Computed values

Ta10Ge3Si3 (space group Fmm2), +2% uniaxial strain along [001] by PET-OMat-S (machine-learned potential) => strain energy per atom 6.152 meV atom⁻¹, tension-positive uniaxial stress 5.950 GPa
Sn₄SSeTe₂ (space group P2/m), +3% biaxial strain in the (001) plane by rev-vdW-DF2 => strain energy per atom 9.918 meV atom⁻¹, ⟨σ∥⟩ (tension positive) 1.769 GPa
Al2GaBAs4 (space group P-42m), +2.4% biaxial strain in the (001) plane by PBEsol => strain energy per atom 9.295 meV atom⁻¹, ⟨σ∥⟩ (tension positive) 2.962 GPa
Si3GeC2 (space group Cc), -1.2% biaxial strain in the (001) plane by PBEsol => strain energy per atom 5.346 meV atom⁻¹, ⟨σ∥⟩ (tension positive) -5.065 GPa
Na₆PBi (space group P6̄m2), +2.25% biaxial strain in the (0001) plane by RPBE => strain energy per atom 4.162 meV atom⁻¹, ⟨σ∥⟩ (tension positive) 0.989 GPa
Pb₂ZrTiO₆ (space group Pmm2), -1.5% biaxial strain in the (001) plane by SevenNet-0 (machine-learned potential) => strain energy per atom 2.272 meV atom⁻¹, ⟨σ∥⟩ (tension positive) -1.553 GPa
HfGe₄SiN₈ (space group R3m), +0.8% biaxial strain in the (10-10) plane by SevenNet-0 (machine-learned potential) => strain energy per atom 1.440 meV atom⁻¹, ⟨σ∥⟩ (tension positive) 2.723 GPa
ScInAlN3 (space group P3m1), +0.5% biaxial strain in the (0001) plane by WC => strain energy per atom 0.728 meV atom⁻¹, ⟨σ∥⟩ (tension positive) 2.425 GPa
Al2PSb (space group R3m), +1% biaxial strain in the (0001) plane by revTPSS => strain energy per atom 2.068 meV atom⁻¹, ⟨σ∥⟩ (tension positive) 1.347 GPa
SnGe₂Te₃ (space group P3̄m1), -1% biaxial strain in the (0001) plane by PET-OMat-S (machine-learned potential) => strain energy per atom 1.085 meV atom⁻¹, ⟨σ∥⟩ (tension positive) -0.602 GPa
Ca₄Bi₂O (space group I4/mmm), -3% uniaxial strain along [001] by MACE-MPA-0+D3(BJ) (machine-learned potential) => strain energy per atom 4.910 meV atom⁻¹, tension-positive uniaxial stress -2.027 GPa
Ga₂AlN₃ (space group P3m1), +2.4% uniaxial strain along [0001], other dimensions held by LDA => strain energy per atom 8.052 meV atom⁻¹, tension-positive uniaxial stress 9.707 GPa
Na₂SrV₄O₁₂ (space group P4/nbm), -3% uniaxial strain along [110] by MACE-MPA-0 (machine-learned potential) => strain energy per atom 2.503 meV atom⁻¹, tension-positive uniaxial stress -1.713 GPa
Pt₄S₃Se₃Te₂ (space group Pm), +4.5% uniaxial strain along [100] by rSCAN (remark: doubtful: it includes the strain energy of another functional's geometry) => strain energy per atom -13.42 meV atom⁻¹
Sr₃Ca₃Au₂ZnHg (space group Amm2), -2.4% biaxial strain in the (001) plane by PBEsol => strain energy per atom 6.654 meV atom⁻¹, ⟨σ∥⟩ (tension positive) -1.449 GPa
Mg6ZnO7 (space group R-3m), -2.25% biaxial strain in the (10-10) plane, other dimensions held by PET-MAD-S 1.6 (machine-learned potential) => strain energy per atom 12.95 meV atom⁻¹, ⟨σ∥⟩ (tension positive) -10.40 GPa